Simulation summary

We ran MACE-MPA-0 (machine-learned potential) on the (0001) beta-silicon nitride surface (4.4 Å slab) and found that its surface energy is 2.6 J/m². Measurements on Si3N4 (phase not stated) find a mean surface energy of 1.8 J/m² (clean powder surface).
We ran rev-vdW-DF2 on B1 magnesium selenide and found that its volume is 21 Å³ per atom.
When Ni3In2Bi2 (space group C2/m, #12) is calculated with PET-OMat-S (machine-learned potential), the lowest optical phonon at the zone centre (negative if imaginary) is 72.77 cm⁻¹.
We ran PBE+D3(BJ) on WMoS2Te2 (space group Cm, #8) and found that its lattice constant a is 12.93 Å, its lattice constant b is 3.323 Å, its lattice constant c is 5.757 Å, its density is 8.137 g/cm³, its mean distance to the nearest neighbour is 2.511 Å and its β of the conventional cell is 98.56 °.
When Sb substituting for W in WMoSe4 (space group P-3m1) (1 in 6) is calculated with PET-OMat-S (machine-learned potential) (remark: doubtful: it includes the strain energy of another functional's geometry), the substitution energy is 4.0 eV.
We ran PBEsol on a freestanding sheet of gallium selenide (GaSe) and found that its ionization potential is 5.9 eV.
When Ta3W4Mo (space group Pmm2, #25) is calculated with PBEsol, the density of states within about 0.4 eV of the Fermi level is 0.767 states/eV per atom.
When the (100) AgAl5 surface (space group C2/m, #12) (21.2 Å slab) is calculated with PW91 (remark: doubtful), the density of states within about 0.2 eV of the Fermi level is 0.379 states/eV per atom.
When the (11-20) TaNbAsP surface (space group P3m1, #156) (10.1 Å slab) is calculated with PBE, the work function is 4.1 eV.
We ran PBEsol on the (001) surface of Sn4Ge3 (space group C2/m) (6.2 Å film) (remark: doubtful: it includes the strain energy of another functional's geometry) and found that its surface energy is 0.4 J/m².
We ran PBE+D3(BJ) on a freestanding sheet of germanium disulfide (GeS2) (space group P42/nmc, #137) (thickness of 4 layers) (remark: doubtful) and found that its hole mass (harmonic mean over directions) is 0.696 m_e.
We ran PBEsol on a neutral Si vacancy in hexagonal WSi2 (space group P6222) (27-atom cell, Si-rich) (remark: doubtful: it includes the strain energy of another functional's geometry) and found that its formation energy is 1.5 eV.
We ran PBEsol on the (010) GaAl3S6 surface (space group Cm, #8) (7.2 Å slab) and found that its electron affinity is 4.4 eV.
We ran PBEsol on the (110) TiVSi4 surface (space group F222, #22) (6.1 Å slab) and found that its mean distance to the nearest neighbour is 2.436 Å, its distance between the film's outermost nuclei is 5.113 Å and its shortest distance between two atoms is 2.391 Å.
When a neutral sulfur-site vacancy (site 2 of 3) in NbWS3Te (space group P3m1, #156) (24 atoms per supercell, pure elements as reference) is calculated with LDA (remark: doubtful: it includes the strain energy of another functional's geometry), the formation energy is 3.0 eV.
We ran rVV10 on a freestanding sheet of lead bromide (PbBr2) (space group P3m1, #156) (thickness of 2 layers) and found that its ionization potential is 7.0 eV.
We ran PBEsol on a neutral Cd-on-Cr antisite in spinel CdCr2Se4 (space group Fd-3m) (28-atom cell) and found that its net spin moment of the cell is 20 μB and its largest spin moment on one atom is 2.937 μB.
We ran PBEsol on Cd substituting for Ag (site 2 of 4) in AgAlTe2 (space group Pm) (1 in 8) and found that its density of states within about 0.4 eV of the Fermi level is 0.433 states/eV per atom.
When the (0001) corundum vanadium sesquioxide surface (space group R-3c, #167) (7.1 Å slab) is calculated with PBEsol (remark: doubtful), the mean distance to the nearest neighbour is 1.851 Å, the distance between the film's outermost nuclei is 5.773 Å and the shortest distance between two atoms is 1.741 Å.
We ran PBE+D3(BJ) on the (11-20) Al2PAs surface (space group R3m, #160) (5.9 Å slab) and found that its electron affinity is 5.1 eV.
We ran PBEsol on cesium hexafluoroarsenate (CsAsF6) (space group R-3, #148) and found that its volume is 17 Å³ per atom.
When a neutral magnesium-site vacancy in MgCdSe2 (space group P3m1, #156) (supercell size: 36 atoms) is calculated with r2SCAN (remark: doubtful: the moment doesn't fit the electron count, so bands are partly filled on this k-mesh), the net spin moment of the cell is 1.55 μB and the largest spin moment on one atom is 0.198 μB.
When the (110) facet of tantalum phosphide (TaP) (space group I41md, #109) (7.0 Å slab) is calculated with PBE (remark: doubtful: it includes the strain energy of another functional's geometry), the surface energy is 2.3 J/m².
When the (010) gamma-tellurium dioxide surface (7.7 Å slab) is calculated with PBEsol, the electron affinity is 3.0 eV.